Computed values

[HSE06 hybrid DFT] V_Si near the interface in SiO2/4H-SiC model 3, with SiO2 on both polar faces, 3.2 Å into 4H-SiC from interface 1 (Si face, (0001), 4H-SiC/SiO2), site bonded to 4 C (remark: one site in one model; this method missed its lab check): Fermi level above the 4H-SiC VBM at which charge states -1 and -2 have equal formation energy = 1.97 eV, energy of the 4H-SiC CBM above the -1/-2 transition level = 1.16 eV, defect level (-1/-2) above E_V of a-SiO2 = 4.45 eV, E_C − E_t (-1/-2, a-SiO2) = 3.02 eV, Fermi level above the 4H-SiC VBM at which charge states -2 and -3 have equal formation energy = 2.80 eV, energy of the 4H-SiC CBM above the -2/-3 transition level = 0.34 eV